Simulation summary

formula & system & functional & remark & result \\
\hline
free pair of neutral chromium and rubidium atoms & lowest-energy state found, with respect to the isolated atoms & scalar-relativistic Hartree-Fock & not checked against measurements & E$_{int}$ at R = 1.2 Å 59.32 eV; E$_{int}$ at R = 1.3 Å 40.98 eV; E$_{int}$ at R = 1.4 Å 28.80 eV; E$_{int}$ at R = 1.5 Å 20.48 eV; E$_{int}$ at R = 1.6 Å 14.67 eV; E$_{int}$ at R = 1.8 Å 7.755 eV \\
(101) surface of α-cristobalite SiO$_{2}$ with a single-silanol density of 4.9 nm⁻² & F atom (bonded to Si of the surface) of reacted XeF2 (split into FHOXe (with OH from the slab, with no bond to the surface) and F (on Si)), adsorbed at an areal density of 0.61/nm² & HSE06 ΔSCF on r2SCAN+rVV10 geometries & its lab check passed, but had no case like this; other products may be lower & F 1s BE (vs. E$_{vac}$ of the adsorbate-free surface, one-point calibration to experiment) 692.46 eV \\
Ni(EtCp) adsorbed on Si-terminated NiSi2(111) & - & RPBE//rev-vdW-DF2 & the same calculation in rev-vdW-DF2 missed its lab check & formation energy referenced to solid Ni and gas-phase CH$_{4}$ and H$_{2}$ 7.45 eV \\
the gas-phase reaction CoCp(CO)2 + Si(NH2)4 → Co(NH2)(CO)2 + Si(NH2)3(cyclo[CHCHCHCHCH]) & second reactant: a molecular model of an amino group; surface modeled: silicon nitride & ωB97X-D3(BJ) & - & length of the newly formed Si–C bond in the second product 1.91 Å; Mayer bond order of the second product's new silicon–carbon bond 0.92; Hirshfeld partial charge q(Si) in the second product 0.45 e \\
aqueous conversion of [Ce(NH2O)(H2O)6]²⁺ (distorted dodecahedral, doublet, ligand bound by 1 O on N and 1 amine N) to [Ce(NH2O)(H2O)7]²⁺ (capped square antiprismatic, doublet, ligand bound by 1 O on N and 1 amine N) & balanced by liquid water; ligand, in any protonation state: hydroxylamine & ωB97M-V/SMD//B3LYP-D4 with no outer waters & not checked against measurements & ΔG⦵ at 25 °C 0.6 kJ/mol \\
bixbyite indium oxide & vacancy–F complex (VIn–FO), charge -2, on the In site with 6 O at 2.18 Å, atom: O with 3 In at 2.04 to 2.13 Å, 2.4 Å from the defect & HSE06 ΔSCF on r2SCAN geometries & such values missed their lab check & O 1s BE shift vs. pristine crystal -1.58 eV \\
surface step Cu(C$_{2}$H$_{5}$)* + H* → Cu* + C$_{2}$H$_{6}$* on a Cu(111) surface & - & harmonic transition-state theory on RPBE//rev-vdW-DF2 & the saddle is only one stage's, and another may be higher; DFT didn't follow the whole path & log10 of the site-normalized forward rate constant in s⁻¹ at unit coverages, 200 °C 5.3; log10 of the site-normalized forward rate constant in s⁻¹ at unit coverages, 300 °C 6.7; log10 of the site-normalized forward rate constant in s⁻¹ at unit coverages, 400 °C 7.6; log10 of the reverse rate constant in s⁻¹ at 300 °C, per site at unit coverages 0.4 \\
amorphous In-Ga-Zn oxide (In:Ga:Zn = 2:1:2) & O atom (bonded to 3 In and 1 Ga at 1.90 to 2.24 Å), defect-free, quenched sample 3 & HSE06 on r2SCAN geometries & such values missed their lab check; a learned potential made the glass & NQCC C_Q for ¹⁷O -1.90 MHz \\
nitrogen-on-oxygen substitutional defect in amorphous indium-gallium-zinc oxide (In:Ga:Zn molar ratio of 2:2:1) & E$_{F}$ − E$_{CBM}$ = 0, vs. ½N$_{2}$ and ½O$_{2}$ & HSE06 & a learned potential made the glass; not checked against measurements, and a related check on crystals missed; a single hole may be bound too weakly & σ of the defect formation energy E^f over all sampled sites for q = 0 0.19 eV \\
the gas-phase reaction AlMe2(SMe) → AlMe2 + SMe & - & ωB97M(2)//PBE0-D3(BJ) & not checked against measurements & enthalpy of bond dissociation at 298 K 386.1 kJ/mol \\
OSG network (SiCOH) of composition Si$_{30}$C$_{10}$O$_{55}$H$_{30}$ with a third as many CH3 groups as silicon atoms & reaction Si-CH3 + HCl → Si-Cl + CH4 of one molecule with one Si-CH3 bond, scission of a representative 1.83 Å bond, with 3 O and 1 C around the attacked silicon and 3 H and 1 Si around the leaving carbon, whose other bonds lie 109°, 111° and 112° from it & rev-vdW-DF2 on r2SCAN+rVV10 geometries & the same calculation in r2SCAN+rVV10 missed its lab check on reaction energies; the glass is a bond-switching model & ΔE$_{rxn}$ (vs. free molecule + empty glass, by-product removed to the gas phase, negative = favourable) -0.94 eV \\
HNMe2 adsorbed on β-Si3N4(0001) with 6.0 F and 6.0 NH per nm² & undissociated, 0.67 molecules/nm² & rev-vdW-DF2//r2SCAN+rVV10 & not checked against measurements & adsorption energy (negative if bound) -0.50 eV \\
TiO$_{2}$ in the rutile structure & (100) film strained 25% of the way to the lattice of RhO2, space group Pnnm, the ideal rutile cell's axes, single domain at 0 K and fixed strain & r2SCAN+rVV10 with PBEsol's Born charges and ε∞ & this method missed its lab check; functionals disagree on whether it's polar; undoped rutile TiO2 comes out much too soft & mean zero-frequency dielectric permittivity ε(0) 580; zero-frequency dielectric constant for E ⊥ film plane 372; a-axis static dielectric constant 372; b-axis static k value 348; static k value in the c direction 1020 \\
reaction AlH3(N(CH3)3)* → AlH2(N(CH3)3)* + H* on Al-terminated θ-CuAl2(001) precovered with 2.2 acac per nm² & 1.83 nm² cell, acac: acetylacetonate & r2SCAN+rVV10//rev-vdW-DF2 & the same calculation in rev-vdW-DF2 missed its lab check on clean surfaces' barriers; the layer has a lower arrangement that the search missed; the barrier may be too high, as the path starts above the reactants' lowest state; the layer rearranges into a higher form than its reference, and a lower one may exist & apparent activation energy relative to the gas-phase reactant -0.39 eV \\
polar orthorhombic (Pca21) Hf$_{0.5}$Zr$_{0.5}$O$_{2}$ with Ge on 6.25% of the cation sites & biaxially strained (-2%) (111) film, single Hf$_{15}$Zr$_{15}$Ge$_{2}$O$_{64}$ SQS, coherent polarization reversal through the tetragonal structure & r2SCAN+rVV10 & this method missed its lab check; the path passes a structure below both polar states; the tetragonal structure is distorted; real films switch at far lower fields & intrinsic switching field from the maximum slope of the energy path, forward 13.3 MV/cm; intrinsic coercive field from the maximum slope of the switching path, backward 8.9 MV/cm \\
[Hf(C$_{2}$O$_{4}$)(H$_{2}$O)$_{6}$]²⁺ in aqueous solution & square antiprismatic, singlet, ligand bound by 2 carboxyl O; ligand, in any protonation state: oxalate & ωB97M-V/SMD//B3LYP-D4 with 12 explicit outer waters & - & total IAO charge on the outer water molecules 0.76 e \\